Computed values

AlGa4Zn2 [R-3m, No. 166] was studied in r2SCAN meta-GGA, where its mean interband ε2 from 800 to 2500 nm equals 97.

Within r2SCAN meta-GGA, Co4MgGe6 [I-42m, No. 121] is found to have a mean interband ε2 from 800 to 2500 nm of 17.